crystal & symmetry & theory & plasma frequency along the a axis [eV] & plasma frequency along the b axis [eV] & plasma frequency ωp along c [eV] & highest Drude plasma frequency along any direction [eV] \\
\hline
cubic MgPdZn2 & Fm-3m & r2SCAN+rVV10 & 8.59 & 8.59 & 8.59 & 8.59 \\